formula & system & theory & remark & transition level above valence band of In0.5Ga0.5As (+4/+3) [eV] \\
\hline
an O vacancy with added 2 H near the interface of Al2O3 on cation-terminated In0.5Ga0.5As(001) & 0.1 Å into the In0.5Ga0.5As from interface 1, the upper cation-terminated (001) face of In0.5Ga0.5As against Al2O3 & r²SCAN & one site in one model; a metastable level in HSE06; the passivant doesn't stay bonded at the defect; the same calculation in HSE06 missed its lab check & 0.02 \\